Computed values

We ran optB86b-vdW on r2SCAN geometries on Os solute in trigonal V2N (P-31m) (chemical-potential range limited by precipitation of the pure elements or by vacancies forming spontaneously, without other compounds as competing phases) (remark: the same calculation in r2SCAN missed its lab check) and found that its equilibrium activation energy Q for diffusion via V vacancies in the V-rich limit, measured from its lowest-energy site is 5.28 eV and its equilibrium activation energy for diffusion by the V vacancy mechanism, relative to its most stable site (N-rich limit) is 3.64 eV.